DFT results

Formula; Symmetry; Functional; Incompressibility [GPa]
Sc₅Bi₄Se; Immm; SevenNet-l3i5 (machine-learned potential); 61
ordered CdS₀.₂₅Se₀.₇₅; Pmm2; PBEsol; 54
Fe₃Cu₃C₂; R32; PET-OMat-S (machine-learned potential); 168
ordered Mg₀.₅Cd₀.₅S; P4̄m2; LDA; 62